Computed values

Calculations on Ba6Cl3PSe2 in C2/m with r²SCAN+rVV10 yield a formation energy from the elements of -2.2 eV/atom.
With r²SCAN+rVV10, we obtain for AgSnGe2Te4 in P2/m a formation energy from the elements of -0.1 eV/atom.
Calculations on Cl5In2LiMn in Cmc21 with r²SCAN+U+rVV10 yield a formation energy from the elements of -1.4 eV/atom.
Calculations on ScIrCuAl in F-43m with r2SCAN yield a formation energy from the elements of -0.7 eV/atom.
Calculations on CaIr2Y2 in P4/mbm with r2SCAN yield a formation energy from the elements of -0.6 eV/atom.
With r²SCAN+rVV10, we obtain for SSbY3 in Pnma a formation energy from the elements of -1.5 eV/atom.
With r²SCAN+rVV10, we obtain for AsCl6CuK in C2 a formation energy from the elements of -1.1 eV/atom.
With r2SCAN, we obtain for La3Mg2In in P4/mmm a formation energy from the elements of -0.3 eV/atom.
With r²SCAN+rVV10, we obtain for CdH2I5 in P1 a formation energy from the elements of -0.1 eV/atom.
With r2SCAN, we obtain for LaIrZn in Pnma a formation energy from the elements of -0.7 eV/atom.
With r2SCAN, we obtain for CaAg3In2 in P63/mmc a formation energy from the elements of -0.2 eV/atom.
With r2SCAN, we obtain for AsGa3O7 in R3m a formation energy from the elements of -1.8 eV/atom.